Ga$_{2}$CuIrBa in P4/mmm was studied in r²SCAN, where its reflectance at a wavelength of 450 nm equals 44 %, its reflectance at a wavelength of 550 nm equals 40 %, its reflectance at a wavelength of 633 nm equals 39 % and its reflectance at a wavelength of 650 nm equals 38 %.
Within r²SCAN, SnSc$_{2}$Ag$_{3}$Se$_{6}$ in C2/m is found to have a reflectance at a wavelength of 450 nm of 37 %, a reflectance at a wavelength of 550 nm of 34 %, a reflectance at a wavelength of 633 nm of 30 % and a reflectance at a wavelength of 650 nm of 30 %.
Rh$_{2}$CaB$_{2}$ in I4/mmm was studied in r²SCAN, where its reflectance at a wavelength of 450 nm equals 32 %, its reflectance at a wavelength of 550 nm equals 41 %, its reflectance at a wavelength of 633 nm equals 39 % and its reflectance at a wavelength of 650 nm equals 38 %.
Bi$_{3}$AsSe$_{2}$ in C2/c was studied in r2SCAN+rVV10, where its reflectance at a wavelength of 450 nm equals 78 %, its reflectance at a wavelength of 550 nm equals 77 %, its reflectance at a wavelength of 633 nm equals 74 % and its reflectance at a wavelength of 650 nm equals 73 %.
Within r²SCAN, ordered SrSn$_{0.5}$Ge$_{0.5}$ in P2$_{1}$/m is found to have a reflectance at a wavelength of 450 nm of 44 %, a reflectance at a wavelength of 550 nm of 45 %, a reflectance at a wavelength of 633 nm of 41 % and a reflectance at a wavelength of 650 nm of 40 %.
Co$_{3}$VTi$_{2}$ in P$\bar{3}$m1 was studied in r²SCAN, where its reflectance at a wavelength of 450 nm equals 54 %, its reflectance at a wavelength of 550 nm equals 50 %, its reflectance at a wavelength of 633 nm equals 48 % and its reflectance at a wavelength of 650 nm equals 48 %.
ordered BaZn$_{3}$Ga$_{0.5}$Al$_{0.5}$ in C2/m was studied in r²SCAN, where its reflectance at a wavelength of 450 nm equals 59 %, its reflectance at a wavelength of 550 nm equals 60 %, its reflectance at a wavelength of 633 nm equals 59 % and its reflectance at a wavelength of 650 nm equals 59 %.
Within r2SCAN+rVV10, Bi$_{2}$In$_{6}$Rh in P$\bar{6}$2m is found to have a reflectance at a wavelength of 450 nm of 66 %, a reflectance at a wavelength of 550 nm of 72 %, a reflectance at a wavelength of 633 nm of 69 % and a reflectance at a wavelength of 650 nm of 69 %.
Sr3PtP4 in Immm was studied in r²SCAN, where its reflectance at a wavelength of 450 nm equals 32 %, its reflectance at a wavelength of 550 nm equals 34 %, its reflectance at a wavelength of 633 nm equals 37 % and its reflectance at a wavelength of 650 nm equals 36 %.
Within r²SCAN, La2Pd3AuSn2 in P3m1 is found to have a reflectance at a wavelength of 450 nm of 35 %, a reflectance at a wavelength of 550 nm of 38 %, a reflectance at a wavelength of 633 nm of 36 % and a reflectance at a wavelength of 650 nm of 38 %.
Within r²SCAN, Y2TiIr3 in P63/mmc is found to have a reflectance at a wavelength of 450 nm of 51 %, a reflectance at a wavelength of 550 nm of 51 %, a reflectance at a wavelength of 633 nm of 57 % and a reflectance at a wavelength of 650 nm of 58 %.
Within r²SCAN, Pd$_{4}$YSr in F$\bar{4}$3m is found to have a reflectance at a wavelength of 450 nm of 51 %, a reflectance at a wavelength of 550 nm of 50 %, a reflectance at a wavelength of 633 nm of 61 % and a reflectance at a wavelength of 650 nm of 62 %.
Within r²SCAN, BiInNi$_{6}$ in P4/mmm is found to have a reflectance at a wavelength of 450 nm of 50 %, a reflectance at a wavelength of 550 nm of 61 %, a reflectance at a wavelength of 633 nm of 69 % and a reflectance at a wavelength of 650 nm of 70 %.
Within r²SCAN, GaZnCa$_{4}$ in P4/mmm is found to have a reflectance at a wavelength of 450 nm of 52 %, a reflectance at a wavelength of 550 nm of 71 %, a reflectance at a wavelength of 633 nm of 71 % and a reflectance at a wavelength of 650 nm of 72 %.
RhHfSc$_{2}$ in Cmcm was studied in r²SCAN, where its reflectance at a wavelength of 450 nm equals 47 %, its reflectance at a wavelength of 550 nm equals 52 %, its reflectance at a wavelength of 633 nm equals 54 % and its reflectance at a wavelength of 650 nm equals 54 %.
Within r²SCAN, CuSc$_{3}$C$_{4}$ in Immm is found to have a reflectance at a wavelength of 450 nm of 34 %, a reflectance at a wavelength of 550 nm of 40 %, a reflectance at a wavelength of 633 nm of 46 % and a reflectance at a wavelength of 650 nm of 46 %.
Within r²SCAN, Ni6GeAs in P4/mmm is found to have a reflectance at a wavelength of 450 nm of 56 %, a reflectance at a wavelength of 550 nm of 66 %, a reflectance at a wavelength of 633 nm of 70 % and a reflectance at a wavelength of 650 nm of 71 %.
Within r²SCAN, YPd6Au2 in P42/mnm is found to have a reflectance at a wavelength of 450 nm of 46 %, a reflectance at a wavelength of 550 nm of 53 %, a reflectance at a wavelength of 633 nm of 54 % and a reflectance at a wavelength of 650 nm of 54 %.
GaNiCoHf in F$\bar{4}$3m was studied in r²SCAN, where its reflectance at a wavelength of 450 nm equals 36 %, its reflectance at a wavelength of 550 nm equals 57 %, its reflectance at a wavelength of 633 nm equals 58 % and its reflectance at a wavelength of 650 nm equals 57 %.
Within r2SCAN+rVV10, cubic antiperovskite SnBa$_{3}$N is found to have a reflectance at a wavelength of 450 nm of 32 %, a reflectance at a wavelength of 550 nm of 30 %, a reflectance at a wavelength of 633 nm of 29 % and a reflectance at a wavelength of 650 nm of 29 %.
Within r²SCAN, V$_{4}$Ge$_{2}$C in Pbam is found to have a reflectance at a wavelength of 450 nm of 50 %, a reflectance at a wavelength of 550 nm of 55 %, a reflectance at a wavelength of 633 nm of 57 % and a reflectance at a wavelength of 650 nm of 57 %.
Within r2SCAN+rVV10, Ag$_{2}$Br$_{4}$Cl in C2/m is found to have a reflectance at a wavelength of 450 nm of 25 %, a reflectance at a wavelength of 550 nm of 22 %, a reflectance at a wavelength of 633 nm of 22 % and a reflectance at a wavelength of 650 nm of 21 %.
Sn$_{3}$PtCa$_{2}$ in Fmmm was studied in r²SCAN, where its reflectance at a wavelength of 450 nm equals 43 %, its reflectance at a wavelength of 550 nm equals 51 %, its reflectance at a wavelength of 633 nm equals 52 % and its reflectance at a wavelength of 650 nm equals 52 %.
Pt$_{4}$PdY$_{2}$Si$_{3}$ in P$\bar{4}$m2 was studied in r²SCAN, where its reflectance at a wavelength of 450 nm equals 40 %, its reflectance at a wavelength of 550 nm equals 45 %, its reflectance at a wavelength of 633 nm equals 51 % and its reflectance at a wavelength of 650 nm equals 53 %.